First-principles data

formula & case & theory & remark & result \\
\hline
W(110) slab with a CH adsorbate layer & slab area 1.14 × 10⁻¹⁴ cm² per cell & r2SCAN+rVV10//rev-vdW-DF2 & - & E_form per adsorbate (mean, 0.9 nm⁻², reference states CH4(g), H2(g)) -0.22 eV; E_form per adsorbate (mean, 3.5 nm⁻², reference states CH4(g), H2(g)) -0.28 eV; E_form per adsorbate (mean, 5.3 nm⁻², reference states CH4(g), H2(g)) 0.00 eV; E_form per adsorbate (mean, 7.0 nm⁻², reference states CH4(g), H2(g)) 0.14 eV; E_form per adsorbate (mean, 8.8 nm⁻², reference states CH4(g), H2(g)) 0.30 eV; E_form per adsorbate (mean, 10.5 nm⁻², reference states CH4(g), H2(g)) 0.41 eV \\
the gas-phase reaction Si(CH2SiMe3)Cl3 → SiCl3 + CH2SiMe3 & - & PBE0-D3(BJ) & - & d(Si-C) to the leaving ligand in the reactant 1.830 Å; total Wiberg-Mayer bond index to the leaving ligand 0.89; relaxed force constant of the cleaved bond, before cleavage 312 N/m; QTAIM charge of the leaving ligand in the reactant -0.63 e; bond snapping energy (electronic, unrelaxed fragments) 438 kJ mol⁻¹ \\
diamond cubic silicon & Ni at an interstitial site paired with a substitutional S atom, spin state with total moment 0 μB for defect charge +2 and 1 μB for defect charge +1 & HISS + one-dimensional multiphonon theory with HSE06 coupling & other routes probably dominate; such values missed their lab check badly, and real capture can be far faster & direct nonradiative multiphonon hole capture cross section at T = 300 K, initial charge state +1 2.6e-17 cm² \\
bare Ru(0001) & reaction RuCp2 → C10H9Ru* + H* (by C-H scission; RuCp2 = bis(cyclopentadienyl)ruthenium) at a full inhibitor layer of trimethoxy(propyl)silane (bound by Si(nPr)(OMe)3 → SiC6H15O3* + ½ H2; 1.9 per nm²), less one molecule per cell,, 1.57 nm² cell & r2SCAN+rVV10 & not checked against measurements; the top may be a constrained point on the way into the layer & transition-state energy relative to the separated reactants -0.55 eV; change in transition-state energy on inhibition, inhibited minus uninhibited, most favourable site on each surface 1.53 eV \\
a-In-Ga-O (cation ratio In:Ga = 3:1) & In atom (neighbours O at 2.12, 2.15, 2.15, 2.27 and 2.38 Å; H at 1.80 Å; nearest metal In at 3.30 Å; 1.8 Å from the defect) at interstitial H (charge -1; as H on metal; nearest metals In at 1.8 Å, In at 1.9 Å, Ga at 2.8 Å, Ga at 3.2 Å and In at 3.5 Å) & LAK on r2SCAN geometries & such values missed their lab check, which had only other elements; a learned potential made the glass; usually not the lowest form at this charge & C_Q(¹¹⁵In) -189 MHz; EFG asymmetry parameter η 0.84 \\
amorphous 4:2:3 indium-gallium-zinc oxide & O atom (bonded to 3 In and 1 Ga; 3.00 Å from the defect) at an O vacancy (charge +2; the missing O was bonded to 2 In and 1 Ga; nearest metals In at 2.3 Å, In at 2.3 Å, Ga at 2.4 Å, Zn at 2.6 Å and Zn at 3.4 Å) & HSE06 on r2SCAN geometries & such values missed their lab check; a learned potential made the glass & ¹⁷O quadrupole coupling C_Q (eQV_zz/h) 2.49 MHz \\
initially clean Al(110) after adsorption of 8.9 N atoms per nm² & periodic surface cell, 0.90 nm² in area & r2SCAN+rVV10 & a rebuilt layer, which a real surface needn't reach & mean q_Bader(Al) before modification, lifted surface Al bonded to 2 added N atoms 0.07 e; post-modification mean Bader charge, lifted surface Al bonded to 2 added N 1.76 e; ⟨d_Al–Al⟩ of intact back bonds prior to surface modification (lifted surface Al bearing 2 added N) 2.812 Å; post-modification mean bond distance of intact back bonds to Al for lifted surface Al coordinated by 2 added N 2.927 Å \\
N on O's site in amorphous Ga2O3 & at an O site originally bonded to Ga at 1.84 Å, Ga at 1.84 Å, Ga at 1.91 Å, Fermi level at the conduction band minimum, against ½N2 and ½O2 & DD-PBE0 & a learned potential made the glass; not checked against measurements, and a related check on crystals missed; one site in one model; may include the glass's own relaxation & formation energy of the defect in the +1 charge state 7.29 eV; formation energy of the defect in the -1 charge state 2.16 eV \\
Au_4 cluster on the clean ZrN(100) surface & unreacted adsorbed state & PBEsol & the same calculation in r2SCAN+rVV10 missed its lab check & energy of the heaped or upright form less the flat-lying form 0.81 eV \\
a-In-Zn-O (cation ratio In:Zn = 1:5) & Zn atom (bonded to 3 O; to 4 O without the defect; 3.74 Å from the defect) at an O vacancy holding one H (charge -1; as H on metal; the missing O was bonded to 1 In and 3 Zn; nearest metals Zn at 1.8 Å, Zn at 2.2 Å, In at 2.3 Å, Zn at 2.5 Å and Zn at 3.1 Å) & r²SCAN & such values missed their lab check; a learned potential made the glass; it may ionize in a larger cell; metals trap two of the electrons, and in HSE06 such forms are almost never as stable as charge +1 & ⁶⁷Zn quadrupolar coupling constant C_Q 23.6 MHz; EFG asymmetry parameter η 0.56 \\
underdense amorphous InGaZnO4 of density 4.75 g/cm³ & O atom (neighbours Ga at 1.94 Å (which has 3 O), Zn at 2.10 Å (4 O), In at 2.22 Å (4 O), In at 2.35 Å (5 O); H at 1.90 Å; 1.9 Å from the defect) at an O vacancy holding two H (charge +1; as two H on metals; the missing O was bonded to 2 In and 1 Ga; nearest metals Ga at 1.7 Å, In at 2.0 Å, In at 2.4 Å, Ga at 3.3 Å and Zn at 3.9 Å) & r²SCAN & a learned potential made the glass; the structure isn't a minimum in HSE06; this form is never the stable one in HSE06 & Fermi contact coupling A_iso of ¹⁷O -88.0 MHz; principal ¹⁷O hyperfine coupling constant of smallest magnitude -54.0 MHz; principal ¹⁷O HFCC (middle in magnitude) -55.0 MHz; largest-magnitude principal value of the ¹⁷O hyperfine tensor -157 MHz \\
Lu-doped wurtzite GaN with Lu on 33.3% of cation sites & (0001) growth plane, 0% biaxial strain, disorder represented by a single quasi-random Ga32Lu16N48 supercell & r2SCAN+rVV10 & not checked against measurements & a lattice parameter 3.358 Å; unit-cell edge c 5.262 Å \\